Calculated properties

- the reaction CH3C(C)CHC(C)CH* + O* → CH3C(C)CHC(C)C* + OH* on Ru(0001): harmonic transition-state theory on RPBE//rev-vdW-DF2 log10 of the forward rate constant in s⁻¹ at 200 °C, per site at unit coverages -4.0, log10 of the forward rate constant in s⁻¹ at 300 °C, per site at unit coverages -1.0, log10 of the forward rate constant in s⁻¹ at 400 °C, per site at unit coverages 1.1, log10 of the site-normalized backward rate constant in s⁻¹ at unit coverages, 300 °C 4.6
- surface reaction CH3C(N)NC(CH2)CH2_ads → CH2C(CH2)N_ads + CH3CN_ads over Cu(111): harmonic transition-state theory on optB88-vdW//rev-vdW-DF2 (remark: the same calculation in rev-vdW-DF2 missed its lab check on barriers) log₁₀ of the forward rate constant k_f (s⁻¹) at 200 °C 0.6, log₁₀ of the forward rate constant k_f (s⁻¹) at 300 °C 2.9, log₁₀ of the forward rate constant k_f (s⁻¹) at 400 °C 4.5, log10 of the site-normalized backward rate constant in s⁻¹ at unit coverages, 300 °C 9.4
- surface reaction Ta(CH3)3Cl2* + AlCl3* ⟶ Ta(CH3)3Cl* + AlCl4* on the Al-terminated Al3Ta(110) slab: harmonic transition-state theory on RPBE//rev-vdW-DF2 (remark: an adsorbed state has a lower form, perhaps behind a barrier; the barrier may be too low, as DFT didn't follow the whole path) log10 of the forward rate constant in s⁻¹ at 200 °C, per site at unit coverages -0.3, log10 of the forward rate constant in s⁻¹ at 300 °C, per site at unit coverages 1.7, log10 of the forward rate constant in s⁻¹ at 400 °C, per site at unit coverages 3.1
- SiHOC(CF3)(CHC(CF3)(O))* → hfac* + SiH* on Rh(111), hfac: hexafluoroacetylacetonate: harmonic transition-state theory on RPBE//rev-vdW-DF2 log₁₀ of the forward rate constant k_f (s⁻¹) at 200 °C 6.9, log₁₀ of the forward rate constant k_f (s⁻¹) at 300 °C 8.0, log₁₀ of the forward rate constant k_f (s⁻¹) at 400 °C 8.7, log10 of the site-normalized backward rate constant in s⁻¹ at unit coverages, 300 °C 9.4
- reaction Al(C2H5)(dmap)* → Al(dmap)* + C2H5* on Al-terminated θ-CuAl2(001), dmap: 1-dimethylamino-2-propoxide: harmonic transition-state theory on optB88-vdW//rev-vdW-DF2 (remark: the same calculation in rev-vdW-DF2 missed its lab check on barriers) log₁₀ of the forward rate constant k_f (s⁻¹) at 200 °C 6.0, log₁₀ of the forward rate constant k_f (s⁻¹) at 300 °C 7.1, log₁₀ of the forward rate constant k_f (s⁻¹) at 400 °C 7.8, log10 of the site-normalized backward rate constant in s⁻¹ at unit coverages, 300 °C 8.9
- CHNH2* dissociation to CHNH* + H* at the (110) surface of molybdenum: harmonic transition-state theory on rev-vdW-DF2 (remark: this method missed its lab check on barriers) log₁₀ of the forward rate constant k_f (s⁻¹) at 200 °C 7.0, log₁₀ of the forward rate constant k_f (s⁻¹) at 300 °C 8.1, log₁₀ of the forward rate constant k_f (s⁻¹) at 400 °C 8.9, log10 of the site-normalized backward rate constant in s⁻¹ at unit coverages, 300 °C -3.0
- the reaction Zr(N(CH3)2)* + H* → Zr* + HN(CH3)2* on Si-terminated ZrSi2(021) (axes c < a < b): harmonic transition-state theory on optB88-vdW//rev-vdW-DF2 (remark: the same calculation in rev-vdW-DF2 missed its lab check on barriers) log10 of the forward rate constant in s⁻¹ at 200 °C, per site at unit coverages -11.6, log10 of the forward rate constant in s⁻¹ at 300 °C, per site at unit coverages -7.5, log10 of the forward rate constant in s⁻¹ at 400 °C, per site at unit coverages -4.6, log10 of the site-normalized backward rate constant in s⁻¹ at unit coverages, 300 °C 4.7
- conversion of the ring species cyclo[CH(SiI3)CHCHCHCH]* to cyclo[CH(SiI2)CHCHCHCH]* with release of I* onto Ni/Si-terminated NiSi(111): harmonic transition-state theory on rev-vdW-DF2 (remark: this method missed its lab check on barriers) log₁₀ of the forward rate constant k_f (s⁻¹) at 200 °C 9.1, log₁₀ of the forward rate constant k_f (s⁻¹) at 300 °C 9.7, log₁₀ of the forward rate constant k_f (s⁻¹) at 400 °C 10.1, log10 of the site-normalized backward rate constant in s⁻¹ at unit coverages, 300 °C -3.7, common logarithm of the reaction probability per molecule striking the surface from the gas at 300 °C 0.0
- Ti(CH3)Cl* → TiCl* + CH3* step on the Al-terminated (110) facet of γ-TiAl: harmonic transition-state theory on r2SCAN+rVV10//rev-vdW-DF2 (remark: the same calculation in rev-vdW-DF2 missed its lab check on barriers; the energy of spin polarization is rev-vdW-DF2's; the slab's lower magnetic state isn't used) log₁₀ of the forward rate constant k_f (s⁻¹) at 200 °C 0.9, log₁₀ of the forward rate constant k_f (s⁻¹) at 300 °C 3.1, log₁₀ of the forward rate constant k_f (s⁻¹) at 400 °C 4.7, log10 of the site-normalized backward rate constant in s⁻¹ at unit coverages, 300 °C 9.5
- surface reaction C2H5_ads → CH3_ads + CH2_ads over Ir(211): harmonic transition-state theory on rev-vdW-DF2 (remark: this method missed its lab check on barriers) log₁₀ of the forward rate constant k_f (s⁻¹) at 200 °C 2.8, log₁₀ of the forward rate constant k_f (s⁻¹) at 300 °C 4.6, log₁₀ of the forward rate constant k_f (s⁻¹) at 400 °C 5.9, log10 of the site-normalized backward rate constant in s⁻¹ at unit coverages, 300 °C -0.2
- scission of surface-bound AlH(CH3) into surface-bound AlH and CH3 on the Al/Ir termination of IrAl(110): harmonic transition-state theory on optB88-vdW//rev-vdW-DF2 (remark: the same calculation in rev-vdW-DF2 missed its lab check on barriers; a bond is so stretched that an adsorbate may be little more than its pieces; the barrier may be far too high, as the path may not begin at the reactant's lowest pose; an earlier saddle may be higher) log₁₀ of the forward rate constant k_f (s⁻¹) at 200 °C -3.8, log₁₀ of the forward rate constant k_f (s⁻¹) at 300 °C -1.2, log₁₀ of the forward rate constant k_f (s⁻¹) at 400 °C 0.7
- reaction SiCH3* → CH3* + Si* on Co/Si-terminated CoSi(100) precovered with 7.7 O per nm², periodic surface cell of 1.17 square nanometres: harmonic transition-state theory on r2SCAN+rVV10//rev-vdW-DF2 (remark: the same calculation in rev-vdW-DF2 missed its lab check on clean surfaces' barriers; the surface itself rearranges; the energy of spin polarization is rev-vdW-DF2's; the layer rearranges into a lower form than its reference; the layer has a lower arrangement that the search missed; counts from the reactant's rearranged layer; the slab's lower magnetic state isn't used) log₁₀ of the forward rate constant k_f (s⁻¹) at 200 °C -4.6, log₁₀ of the forward rate constant k_f (s⁻¹) at 300 °C -1.7, log₁₀ of the forward rate constant k_f (s⁻¹) at 400 °C 0.4, log10 of the site-normalized backward rate constant in s⁻¹ at unit coverages, 300 °C -0.2